Calculated properties

| crystal | symmetry | system | method | remark | result | measured |
|---|---|---|---|---|---|---|
| orthorhombic barium metagermanate (BaGeO3) | P2_12_12_1 | - | r²SCAN | - | density 5.02 g/cm³; energy above competing phases 15 meV/atom; cohesive energy 5.37 eV/atom | BaGeO3 (hexagonal): density = 4.73 g/cm³ |
| monoclinic NaCaLaRuO6 | Pc | - | r²SCAN | - | volume 12.8 Å³ per atom | - |
| hexagonal Ta5Al3C | P6_3/mcm | Fe_{i} | r²SCAN | with one C atom pushed out of its site | volume that one added Fe atom takes up 15.3 Å³ | - |
| hydrophilite (calcium dichloride) | - | - | HSE06 | - | calculated least direct gap 7.03 eV | band gap = 10.5 eV (single crystal, XPS and quantum yield) |